DFT results

BaHf4N6 [Cmmm], neutral N vacancy (V_N)
functional: r2SCAN meta-GGA
net magnetic moment of the vacancy supercell relative to the pristine supercell: 0.00 μ_B

Be4ThN4 [P4_2/mmc], neutral N vacancy (V_N)
functional: r2SCAN meta-GGA
net magnetic moment of the vacancy supercell relative to the pristine supercell: 0.00 μ_B